Computed values

| crystal | symmetry | system | method | remark | result |
|---|---|---|---|---|---|
| clean (010) face of orthorhombic NiSi (Pnma, shortest axis b) | - | C atom (bonded to 3 H and S) of intact adsorbed MeSH, adsorbed at a surface density of 0.89 × 10¹⁴ per cm² | PBEsol ΔSCF on r²SCAN+rVV10 geometries | not checked against measurements; the thin slab distorts; the surface is metastable, as it has a lower form; at best metastable, as a reacted form is lower | core-level C 1s binding-energy shift (relative to C bonded to 3 H and S in gaseous MeSH, after adding the adsorbate-free surface's work function) -1.49 eV |
| Ru(0001), with a full layer of H in fcc hollows | - | C atom (in C5H9N2, which has no bond to the surface; bonded to H and 2 N) of reacted 1,3-dimethylimidazol-2-ylidene (turned into C5H9N2 (with H from the slab, with no bond to the surface)), coverage 0.99 per nm² | RPBE ΔSCF on r²SCAN+rVV10 geometries | not checked against measurements; other products may be lower; a charge-transfer final state, so the main line may lie higher | core-level C 1s binding-energy shift (relative to C bonded to 2 N in gaseous IMe, after adding the adsorbate-free surface's work function) 1.70 eV |
| Mo(110) with one threefold-site O atom per two top-layer Mo atoms (2×1 periodicity) | - | C atom (bonded to 3 C) of intact adsorbed benzaldehyde, adsorbed at a surface density of 0.89 × 10¹⁴ per cm² | PBEsol ΔSCF on r²SCAN+rVV10 geometries | not checked against measurements | core-level C 1s binding-energy shift (relative to C bonded to 3 C in gaseous benzaldehyde, after adding the adsorbate-free surface's work function) -1.55 eV |
| α-cristobalite SiO₂(101) surface with 4.9 single silanol groups per nm² | - | C atom (in C9H17HfN2O3; bonded to H, 2 C and Hf) of the adsorbed product of the step O-Hf(C5H5)(NMe2)2* + O3 → O-Hf(NMe2)2(C5H5O3)* (earlier: HfCp(NMe2)3 binds at O-H and loses NMe2 as HNMe2), adsorbed at a surface density of 0.61 × 10¹⁴ per cm² | PBEsol ΔSCF on r²SCAN+rVV10 geometries | not checked against measurements; the product may have lower forms | core-level C 1s binding-energy shift (relative to C bonded to H, 2 C and Hf in gaseous HfCp(NMe2)3) -0.81 eV |
| (-111)-oriented monoclinic HfO₂ after surface hydroxylation (2.3 × 10¹⁴ terminal and 2.3 × 10¹⁴ bridging OH groups/cm²) | - | C atom (in C2H6HfN; bonded to 3 H and N; one of 2 alike) of the adsorbed product of the step O-H* + (O)2Hf(NMe2)2* → (O)3Hf(NMe2)* + HNMe2 (earlier: Hf(NMe2)4 binds at O-H and loses NMe2 as HNMe2, then the grafted group loses NMe2 as HNMe2 to another O-H), adsorbed at a surface density of 0.76 × 10¹⁴ per cm² | HSE06 ΔSCF on r²SCAN+rVV10 geometries | not checked against measurements; the product may have lower forms | core-level C 1s binding-energy shift (relative to C bonded to 3 H and N in gaseous Hf(NMe2)4) -0.51 eV |
| 4H-SiC(0001) with an overlayer of Al₂O₃ | - | C atom (bonded to 3 Si at 1.86 to 1.88 Å and 1 Al at 2.12 Å; 2.9 Å from the defect's centre; 0.8 Å into the 4H-SiC from the interface at the C face (000-1) of 4H-SiC) at a C dangling bond (backed by three Si) (charge -1; 0.9 Å into the 4H-SiC from the interface at the C face (000-1) of 4H-SiC) in a stack | HSE06 ΔSCF | atoms' shifts narrowly missed their lab check; one small model of the interface | core-level C 1s binding-energy shift (relative to the mean line inside the 4H-SiC without the defect) -0.72 eV |
| clean Ir(111) surface | - | C atom (in C8H13Pt; bonded to 3 H and C) of the adsorbed product of the step Pt(MeCp)Me3 → Pt(MeCp)Me2* + Me*, adsorbed at a surface density of 0.98 × 10¹⁴ per cm² | r²SCAN ΔSCF on r²SCAN+rVV10 geometries | not checked against measurements; the product may have lower forms | core-level C 1s binding-energy shift (relative to C bonded to 3 H and C in gaseous Pt(MeCp)Me3, after adding the adsorbate-free surface's work function) -0.85 eV; initial-state part of the C 1s shift (relative to C bonded to 3 H and C in gaseous Pt(MeCp)Me3, after adding the adsorbate-free surface's work function) 1.35 eV; final-state (screening) part of the C 1s shift (relative to C bonded to 3 H and C in gaseous Pt(MeCp)Me3, after adding the adsorbate-free surface's work function) -2.20 eV |
| Si(100)-(2×1) slab with one OH at the same end of every dimer in a row and one H at the opposite end | - | C atom (in C4H8O; bonded to 3 H and C) of reacted butanal (inserted into a surface Si-Si bond), adsorbed at a surface density of 0.85 × 10¹⁴ per cm² | PBEsol ΔSCF on r²SCAN+rVV10 geometries | not checked against measurements; other products may be lower | core-level C 1s binding-energy shift (relative to C bonded to 3 H and C in gaseous butanal) -1.37 eV |
| hydroxylated α-Al2O3(0001), with 15.3 bridging OH per nm² | - | C atom (in C5HF6O2, which has no bond to the surface; bonded to O and 2 C; one of 2 alike) of reacted hexafluoroacetylacetone (enol) (split into C5HF6O2 (with no bond to the surface) and H (on O)), coverage 0.73 per nm² | HSE06 ΔSCF on r²SCAN+rVV10 geometries | not checked against measurements; other products may be lower; less sure, as electrons probably drifted into a level that the hole pulls down | core-level C 1s binding-energy shift (relative to C bonded to O and 2 C in gaseous Hhfac, 1.23, 1.43 and 1.54 Å from its heavy neighbours) -2.87 eV |
| clean (110) surface of RuAl | - | C atom (in C4H9S; bonded to 2 H, C and S) of reacted BuSH (split into C4H9S (on Ru) and H (on Ru)), adsorbed at a surface density of 1.00 × 10¹⁴ per cm² | RPBE ΔSCF on r²SCAN+rVV10 geometries | not checked against measurements; other products may be lower | core-level C 1s binding-energy shift (relative to C bonded to 2 H, C and S in gaseous BuSH, after adding the adsorbate-free surface's work function) -2.14 eV |
| clean Al(111) surface | - | C atom (bonded to 3 H and Al; one of 2 alike) of intact adsorbed AlMe2Cl, adsorbed at a surface density of 0.91 × 10¹⁴ per cm² | PBEsol ΔSCF on r²SCAN+rVV10 geometries | not checked against measurements | core-level C 1s binding-energy shift (relative to C bonded to 3 H and Al in gaseous AlMe2Cl, after adding the adsorbate-free surface's work function) -2.49 eV |
| SiO₂ on the polar planes of SiC (4H polytype) | - | C atom (bonded to 1 C at 1.48 Å and 4 Si at 1.70 to 2.06 Å; 2.4 Å from the defect's centre; 4.0 Å into the 4H-SiC from the interface at the C face (000-1) of 4H-SiC) at interstitial C (charge -2; 5.9 Å into the 4H-SiC from the interface at the C face (000-1) of 4H-SiC) in a stack | PBEsol ΔSCF on HSE06 geometries | atoms' shifts narrowly missed their lab check; one small model of the interface; includes a wider rearrangement of the stack; atoms move off their sites | core-level C 1s binding-energy shift (relative to the same atom without the defect) -2.17 eV; initial-state part of the C 1s shift (relative to the same atom without the defect) -1.97 eV; final-state (screening) part of the C 1s shift (relative to the same atom without the defect) -0.20 eV |
| clean W(110) surface | - | C atom (bonded to H and 2 C, and to 2 W of the surface; C-C 1.49 to 1.50 Å, C-surface W 2.23 to 2.48 Å; one of 2 alike) of intact adsorbed RuCp2, adsorbed at a surface density of 0.88 × 10¹⁴ per cm² | PBEsol ΔSCF on r²SCAN+rVV10 geometries | not checked against measurements; partly dissociated, with a bond stretched by over 18% | core-level C 1s binding-energy shift (relative to C bonded to H, 2 C and Ru in gaseous RuCp2, after adding the adsorbate-free surface's work function) -0.87 eV |
| TiSi₂(001) (Strukturbericht C54, clean surface) | - | C atom (bonded to H and 2 C, and to Ti of the surface) of intact adsorbed pyridine, adsorbed at a surface density of 0.64 × 10¹⁴ per cm² | r²SCAN ΔSCF on r²SCAN+rVV10 geometries | not checked against measurements; the thin slab distorts; the surface is metastable, as it has a lower form | core-level C 1s binding-energy shift (relative to C bonded to H and 2 C in gaseous pyridine, 1.39 and 1.39 Å from its heavy neighbours, after adding the adsorbate-free surface's work function) -2.96 eV; initial-state part of the C 1s shift (relative to C bonded to H and 2 C in gaseous pyridine, 1.39 and 1.39 Å from its heavy neighbours, after adding the adsorbate-free surface's work function) 0.27 eV; final-state (screening) part of the C 1s shift (relative to C bonded to H and 2 C in gaseous pyridine, 1.39 and 1.39 Å from its heavy neighbours, after adding the adsorbate-free surface's work function) -3.23 eV |
| cubic diamond (C) | - | Ge_{C}–O_{C} complex, charge -2, atom: C with 3 C at 1.45 to 1.54 Å and 1 Ge at 2.21 Å, 2.0 Å from the defect | HSE06 ΔSCF on r²SCAN geometries | such values missed their lab check | core-level C 1s binding-energy shift (relative to the perfect crystal) -4.71 eV |
| bare Rh(111) | - | C atom (bonded to 3 H and C; 3.4 Å above the adsorbate-free surface's top heavy atom; one of 3 alike) of intact adsorbed Si(OEt)4, coverage 1.01 per nm² | RPBE ΔSCF on r²SCAN+rVV10 geometries | not checked against measurements; the hole is probably overscreened in this small cell | core-level C 1s binding-energy shift (relative to C bonded to 3 H and C in gaseous Si(OEt)4, after adding the adsorbate-free surface's work function) -0.28 eV |
| monoclinic ZrO₂ | #14 | C_{O}–C_{O} complex, charge +2, on the O site with 3 Zr at 2.05 to 2.16 Å, atom: C with 1 C at 1.25 Å and 3 Zr at 2.38 to 2.72 Å, part of the defect | PBEsol ΔSCF on r²SCAN geometries | such values missed their lab check; less sure, as charge may have moved towards the hole | core-level C 1s binding-energy shift (relative to interstitial C at charge +4) -7.46 eV |
| clean (100) surface of TiN | - | C atom (bonded to O and Ru, and to Ti of the surface; one of 2 alike) of intact adsorbed tricarbonyl(2,3-dimethylbutadiene)ruthenium, adsorbed at a surface density of 0.86 × 10¹⁴ per cm² | r²SCAN ΔSCF on r²SCAN+rVV10 geometries | not checked against measurements | core-level C 1s binding-energy shift (relative to C bonded to O and Ru in gaseous Ru(dmbd)(CO)3, after adding the adsorbate-free surface's work function) -4.79 eV; initial-state part of the C 1s shift (relative to C bonded to O and Ru in gaseous Ru(dmbd)(CO)3, after adding the adsorbate-free surface's work function) -1.34 eV; final-state (screening) part of the C 1s shift (relative to C bonded to O and Ru in gaseous Ru(dmbd)(CO)3, after adding the adsorbate-free surface's work function) -3.45 eV |
| uncovered (111) face of CoSi₂ with a terminal silicon–cobalt–silicon trilayer | - | C atom (bonded to H, O and 2 C) of intact adsorbed AlMe2(OiPr), adsorbed at a surface density of 0.91 × 10¹⁴ per cm² | PBEsol ΔSCF on r²SCAN+rVV10 geometries | not checked against measurements; at best metastable, as a reacted form is lower | core-level C 1s binding-energy shift (relative to C bonded to H, O and 2 C in gaseous AlMe2(OiPr), after adding the adsorbate-free surface's work function) -0.60 eV |
| Si0.5Ge0.5(100)-(2×1), with one H on each dimer atom | - | C atom (in C2H6N; bonded to 3 H and N; one of 2 alike) of reacted Sn(NMe2)4 (split into C6H18N3Sn (on Ge) and C2H6N (on Si)), coverage 0.82 per nm² | HSE06 ΔSCF on r²SCAN+rVV10 geometries | not checked against measurements; one random arrangement of the alloy; other products may be lower | core-level C 1s binding-energy shift (relative to C bonded to 3 H and N in gaseous Sn(NMe2)4) -1.20 eV |
| β-Si₃N₄ | - | Cᵢ center, charge -2, on the N site with 3 Si at 1.73 to 1.74 Å, atom: C with 1 N at 1.50 Å and 3 Si at 1.80 to 1.83 Å, part of the defect | HSE06 ΔSCF on r²SCAN geometries | such values missed their lab check | core-level C 1s binding-energy shift (relative to C on Si's site at charge 0) -7.28 eV |
| bare Co(0001) | - | C atom (in CH3; bonded to 3 H, and to 3 Co of the surface) of the adsorbed product of the step SiMe3* → SiMe2* + Me* (earlier: SiMe3(NMe2) dissociates at its bond to NMe2), coverage 1.19 per nm² | PBEsol ΔSCF on r²SCAN+rVV10 geometries | not checked against measurements; the product may have lower forms | core-level C 1s binding-energy shift (relative to C bonded to 3 H and Si in gaseous SiMe3(NMe2), after adding the adsorbate-free surface's work function) -0.63 eV |
| clean Cu(111) surface | - | C atom (in CO; bonded to O, and to 3 Cu of the surface) of reacted COS (split into CO (on Cu) and S (on Cu)), adsorbed at a surface density of 1.14 × 10¹⁴ per cm² | RPBE ΔSCF on r²SCAN+rVV10 geometries | not checked against measurements; other products may be lower | core-level C 1s binding-energy shift (relative to C bonded to O and S in gaseous COS, after adding the adsorbate-free surface's work function) -4.85 eV |